Calculated properties

Formula & Symmetry & Method & Result \\
\hline
Ba$_2$S$_2$Se$_2$Ta & I4/mmm & r²SCAN+rVV10 & ω$_p$ 2.57 eV; root mean square (RMS) electron velocity on the Fermi surface 5.34 ×10⁵ m/s; figure of merit ρ$_{0λ}$ 43.2 ×10⁻¹⁶ Ω m²; minimum plasma frequency 0.17 eV; Drude plasma energy (maximum over directions) 3.14 eV; figure of merit ρλ along the optimal transport axis 28.8 ×10⁻¹⁶ Ω m² \\
CeRb$_2$S$_4$Sn & P2/m & HSE06 & calculated direct gap E$_g$^dir 0.91 eV; calculated energy gap including spin-orbit interaction 0.82 eV; calculated minimum direct band gap with spin-orbit coupling 0.82 eV \\